formula	space group	method	volume per atom [Å³ per atom]
SnF<sub>3</sub>	Fm-3m	r²SCAN	20.6